{"compound": "K3ZnF6", "space_group": "I4/m, #87", "system": "Ba(K) defect (8-fold site), sublattice concentration 1/9", "method": "r²SCAN", "electronic density of states near the Fermi level (within about 0.4 eV) [states/eV per atom]": 0.529}
{"compound": "SrCaScCuO6", "space_group": "F-43m, #216", "method": "r²SCAN", "remark": "doubtful: the cell and its end members may not have kept one structure", "alloy formation enthalpy from the Fm-3m parent compounds Sr2ScCuO6 and Ca2ScCuO6 [meV per atom]": 3.489}
{"compound": "MgSO4", "space_group": "F-43m", "expt.": "MgSO4 (orthorhombic): refractive index 1.56 (at 589 nm, 298 K)", "method": "MS1", "strong-absorption edge at α = 10 × 10⁴ cm⁻¹ [eV]": 8.756, "589 nm reflectivity [%]": 2.506, "real refractive index (589 nm)": 1.376, "k (589 nm)": 0.000, "real refractive index (193 nm)": 1.484, "k (193 nm)": 0.000}
{"compound": "HfZrGe2", "space_group": "Pmc2_1, #26", "method": "r²SCAN+SOC", "remark": "doubtful: it includes the strain energy of another functional's geometry", "ΔE_f [eV atom⁻¹]": -0.8}
{"compound": "La2Pd4InAl3", "space_group": "C222, #21", "system": "v(Pd)^{0} defect (site 2 of 3), 30-atom supercell", "method": "r²SCAN-L", "electronic density of states near the Fermi level (within about 0.4 eV) [states/eV per atom]": 0.631}
{"compound": "SrAgCrTe3(001) slab", "space_group": "P2_1/m, #11", "system": "9.4 Å thick layer", "method": "optB88-vdW", "highest spin magnetic moment among all atomic sites [μ_B]": 3.627}
{"compound": "ScGa2AlO6(001) slab", "space_group": "C2/c, #15", "system": "5.2 Å thick layer", "method": "r²SCAN+rVV10", "electron affinity [eV]": 4.0}
{"compound": "In3GaAsPSb2", "space_group": "Amm2, #38", "method": "GAM", "ΔE_f [eV atom⁻¹]": 0.0}
{"compound": "rhombohedral double perovskite La2MnNiO6", "expt.": "La2MnNiO6 (double perovskite): ordered moment 3 μB (ceramic, for Mn, neutron diffraction)", "method": "r²SCAN-L", "highest spin magnetic moment among all atomic sites [μ_B]": 2.853}
{"compound": "VCr4Al", "space_group": "F-43m, #216", "system": "Mn(Cr) defect, sublattice concentration 1/16", "method": "BEEF-vdW", "electronic density of states near the Fermi level (within about 0.4 eV) [states/eV per atom]": 0.672}
{"compound": "Y2AsSb", "space_group": "R-3m", "system": "Pb substituting for Y, 1 in 14", "method": "optPBE-vdW", "remark": "doubtful: it includes the strain energy of another functional's geometry", "substitutional energy [eV]": 3.5}
{"compound": "Tl2ReCl2Br4(110) slab", "space_group": "C2/m, #12", "system": "17.2 Å thick layer", "method": "PET-OMat-S (machine-learned potential)", "remark": "not the ground state", "surface formation energy [J/m2]": 0.0}
{"compound": "TiPdAu2", "space_group": "Pmmn", "system": "(100) surface, 4.7 Å film", "method": "PET-OMat-S (machine-learned potential)", "surface formation energy [J/m2]": 1.2}
{"compound": "InGaAl2P4", "space_group": "P222_1, #17", "method": "HSE06", "calculated largest eigenvalue gap in the neighborhood of the Fermi level [eV]": 2.213, "calculated HOMO-LUMO gap [eV]": 2.213}
{"compound": "Pd3AuBi2Sb6", "space_group": "R-3, #148", "method": "r²SCAN", "electronic density of states near the Fermi level (within about 0.4 eV) [states/eV per atom]": 0.370}
{"compound": "Ni5Al", "space_group": "Cmmm, #65", "system": "Au(Ni) defect (site 2 of 3), sublattice concentration 1/30", "method": "HSE06", "remark": "doubtful: the cells may be in different spin or electronic states, so their differences needn't come from the stated change", "electronic density of states near the Fermi level (within about 0.4 eV) [states/eV per atom]": 0.242, "spin polarisation in the vicinity of the Fermi level [%]": -4.97, "net magnetic moment of the simulation cell (spin only) [μ_B]": 18.95, "highest spin magnetic moment among all atomic sites [μ_B]": 0.904}